CuIn2PSe2 (I-4m2), (100) surface, 8.2 Å film
functional: DFT-LDA
calculated energy gap: 0.21 eV

KMnF3, (100) film, about 9 Å thick, with H for the outermost F
functional: DFT-LDA
electron affinity χ: 2.78 eV

manganese chromium cobalt germanide (Mn3Cr5Co4Ge4) (P-43m)
functional: MS-PBEl
remark: doubtful: it includes the strain energy of another functional's geometry
ΔE_mix vs. F-43m Cr2CoGe and F-43m Mn2CoGe: -73.92 meV/atom

intermetallic Pt3Cu2 (R-3m)
functional: r2SCAN+SOC
remark: doubtful: it includes the strain energy of another functional's geometry
E_form: -0.13 eV/atom

yttrium molybdenum carbide (Y3MoC3) (Cmcm)
functional: r2SCAN+SOC
E_form: -0.52 eV/atom

Co3CuAl2 (P4mm), neutral Al vacancy (next to 4 Al, 6 Co and 4 Cu), 24-atom cell
functional: MS0
DOS within ~0.4 eV of EF: 0.529 states/eV per atom
DOS spin polarization near EF: -30.98 %
highest spin magnetic moment among all atomic sites: 1.589 μB

rubidium silver tantalum sulfide (Rb2AgTaS4) (P-1), P replacing S, 1 of 16 replaced
functional: DFT (PBEsol)
remark: doubtful: it relaxed to a cell whose proportions differ from the given one's by over 8%
net spin magnetic moment per cell: 1 μB
highest spin magnetic moment among all atomic sites: 0.340 μB

lithium copper silicide (LiCu2Si) (Fm-3m), (110) slab, 6.0 Å thick layer
functional: optB88-vdW
DOS within ~0.2 eV of EF: 0.398 states/eV per atom

strontium palladium telluride (SrPdTe) (P6_3/mmc)
functional: r2SCAN meta-GGA
lattice parameter a: 4.648 angstrom
c lattice constant: 8.526 angstrom

intermetallic BaSr4Zn (P4/mmm), (110) slab, 8.5 Å thick layer
functional: HISS
remark: doubtful
DOS within ~0.2 eV of EF: 1.070 states/eV per atom

intermetallic Sr14CaMg (P4/mmm), neutral Mg-on-Sr antisite (site 3 of 5), 32-atom host supercell
functional: r2SCAN meta-GGA
DOS within ~0.4 eV of EF: 1.194 states/eV per atom

Zr2Ti3Ni2 (C2/m), (010) surface, 9.7 Å film
functional: HSE06 hybrid DFT
DOS within ~0.2 eV of EF: 0.654 states/eV per atom